Simulation summary

rhombohedral CsNaAc₂O₄ (R3m, no. 160) | GW (G0W0 from r²SCAN) | calculated energy band gap: 4.5 eV
tetragonal NaInGeTe₄ (I4̄, no. 82) | GGA-PBEsol | calculated energy band gap: 0.8 eV
monoclinic KGaI₂Br₂ (Cc, no. 9) | evGW0 | calculated energy band gap: 6.0 eV
anatase TiO₂ (I4₁/amd, no. 141) | HSE06 | calculated energy band gap: 3.6 eV; vs measured: band gap 3.26 eV (anatase)
tetragonal RbCaAs (P4/nmm, no. 129) | HSE06 | calculated energy band gap: 2.1 eV
orthorhombic CsBi₂F₇ (Cmm2, no. 35) | DD-RSH-CAM with spin-orbit coupling | calculated energy band gap: 6.8 eV
antifluorite Na₂Te | DD-r²SCANH with spin-orbit coupling | calculated energy band gap: 3.7 eV
orthorhombic Li₂AuAlP₂ (Ibam, no. 72) | HSE06 with spin-orbit coupling | calculated energy band gap: 1.2 eV
Ba(SeH)2 (P-1) | HSE06 | calculated energy band gap: 4.2 eV
hexagonal NaMo₃Te₃ (P6₃/m, no. 176) | r²SCAN+rVV10 | calculated energy band gap: 0.0 eV
triclinic Ag₂W₂O₇ (P1̄, no. 2) | HSE06 | calculated energy band gap: 3.7 eV
tetragonal CaBiO₂Br (I4mm, no. 107) | HSE06 | calculated energy band gap: 3.2 eV
tetragonal CsICl (I4/mmm, no. 139) | HSE06 | calculated energy band gap: 3.1 eV
rhombohedral NaSc(SO₄)₂ (R3, no. 146) | HSE06 | calculated energy band gap: 6.8 eV
LiLaF4 (I-4) | r²SCAN | calculated energy band gap: 7.0 eV
trigonal HfS₂ (P3̄m1, no. 164) | HSE06 | calculated energy band gap: 2.1 eV; vs measured: band gap 1.96 eV (indirect)
orthorhombic Be(OH)F (Pna2₁, no. 33) | r²SCAN | calculated energy band gap: 7.5 eV
tetragonal KIBr₂Cl₂ (I4cm, no. 108) | G0W0 with spin-orbit coupling | calculated energy band gap: 3.9 eV
orthorhombic Ba₂CdP₂ (Cmc2₁, no. 36) | HSE06 | calculated energy band gap: 1.4 eV
sphalerite ZnTe | DD-RSH-CAM with spin-orbit coupling | calculated energy band gap: 2.5 eV; vs measured: band gap 2.2 eV (approximate)
monoclinic LiSnBr₃ (Cm, no. 8) | HSE06 | calculated energy band gap: 3.1 eV
tetragonal Ti₃O₅F₂ (I4̄m2, no. 119) | HSE06 | calculated energy band gap: 3.3 eV
rhombohedral BiInTeSe₂ (R3m, no. 160) | HSE06+D3 | calculated energy band gap: 0.7 eV
rhombohedral Tl₂PbOsO₆ (R3̄, no. 148) | r²SCAN | calculated energy band gap: 0.3 eV
rhombohedral K₃B₆O₁₀Cl (R3m, no. 160), start: r²SCAN | GW (G0W0 from r²SCAN) | calculated energy band gap: 8.9 eV
orthorhombic Na₇(HPO₄)₂(PO₄) (Pmn2₁, no. 31) | HSE06 | calculated energy band gap: 5.6 eV
monoclinic ZrSb₂S₅ (C2/m, no. 12) | r²SCAN+rVV10 | calculated energy band gap: 0.3 eV
Sr2NF (R-3m) | G0W0 with spin-orbit coupling | calculated energy band gap: 2.9 eV
orthorhombic CsYZnTe₃ (Cmcm, no. 63) | HSE06 | calculated energy band gap: 2.1 eV
TiReTc (P-3m1) | r²SCAN | calculated energy band gap: 0.0 eV
cubic Rb₂KAlF₆ (Fm3̄m, no. 225) | r²SCAN | calculated energy band gap: 7.6 eV
tetragonal La₂PtH₄ (I4/mmm, no. 139) | r²SCAN | calculated energy band gap: 0.0 eV